When a surface Mo atom (bonded to 10 Mo, and to 2 C of the adsorbate; 0.1 Å above the adsorbate-free surface's top heavy atom; one of 2 alike) beside intact adsorbed Ru(EtCp)2 on uncovered (110) face of molybdenum (coverage 0.89 per nm²) is calculated with r²SCAN+rVV10 (remark: partly dissociated, with a bond stretched by over 18%), the smallest bond length d(Mo–Mo) is 2.70 Å, the d_max(Mo–Mo) is 3.20 Å, the shortest surface–adsorbate Mo–C distance is 2.29 Å and the d_max(Mo–C_ads) is 2.66 Å.
We ran hybrid DFT (HSE06) on Pb_Zn in ZnO (charge +1, spin 1/2, about C3v symmetry, nucleus: Zn with 4 O at 1.97 to 1.98 Å, 5.24 Å from the atom with the most spin) (remark: the isotropic part lacks core polarization) and found that its ⁶⁷Zn principal hyperfine coupling constant (smallest in magnitude) is -0.68 MHz, its principal component of A(⁶⁷Zn) with the second-largest absolute value is -0.89 MHz and its ⁶⁷Zn principal hyperfine coupling constant (largest in magnitude) is -0.89 MHz.
We ran r²SCAN+rVV10 on a 2-atom Nb cluster on α-cristobalite SiO2(101) with 2.4 OSiMe3 and 2.4 OH per nm² (unreacted with the surface) (remark: this method missed its lab check; may include a change of the surface itself; an atom lies within the surface; rests on an intact structure that is metastable against reacting with the surface; the flat form isn't level) and found that its total energy difference, heaped or upright configuration minus flat-lying configuration is 0.31 eV.
When interstitial H at the (101) twin boundary in monoclinic HfO2 (charge -1, one solute atom per 0.82 nm²) is calculated with DFT (r2SCAN) (remark: not checked against measurements; no finite-size charge correction), the segregation energy of the most favorable segregation site, with respect to an interstitial site in bulk HfO2 (negative for binding) is -0.41 eV.
When reacted MoF6 (split into F5MoO (with O from the slab, on In) and F (on In)) on clean bixbyite In2O3(111) surface (coverage 0.56 per nm²) is calculated with r²SCAN on r²SCAN+rVV10 geometries (remark: other products may be lower), the vacuum level (VL) shift due to the adsorbate, referenced to the adsorbate-free surface is 0.26 eV.
We ran r²SCAN on r²SCAN+rVV10 geometries on the reaction Si-O + CH3OH → Si-OCH3 + H-O of one molecule with one Si-O bond in phosphorus-doped oxide (PSG) with 1 P per 8 Si (Si32P4O74 cell) (at one 1.63 Å bond picked for a low transition state and for a low product, with the attacked Si bonded to 4 O, and the leaving O to 2 Si at an angle of 126° to the bond) (remark: the same calculation in r2SCAN+rVV10 missed its lab check on reaction energies; the glass is a bond-switching model) and found that its ΔE_rxn (vs. free molecule + empty glass, negative = favourable) is -0.32 eV.
When the Mg_Si–B_Si center in 4H-SiC (on the quasi-cubic site of Si and the quasi-cubic site of Si, net spin 2 μB at charge -1 and 1 μB at charge -2) is calculated with HISS (remark: the spin is unsure), the mass-weighted displacement ΔQ between charge states -1 and -2 is 0.85 amu^½ Å and the largest shift in atomic position between the relaxed -1 and -2 charge states is 0.07 Å.
We ran r²SCAN+rVV10 on a single Sr adatom on suspended single-layer 1H-MoS2 in which one vertical S pair is replaced by O (remark: this method missed its lab check; may not be converged) and found that its adsorption energy at the most stable site, relative to the isolated atom (positive = bound) is 2.68 eV, its penetration transition-state energy vs. free atom is 4.68 eV, its energy change on moving one Sr atom from the bulk to its most stable site is -0.70 eV, its energy relative to bulk Sr at the transition state for passing through is 6.66 eV, its ΔE at the most stable site, relative to an adatom on the defect-free sheet is -0.92 eV and its relative energy of the pass-through transition state (zero: adatom on pristine sheet) is 6.44 eV.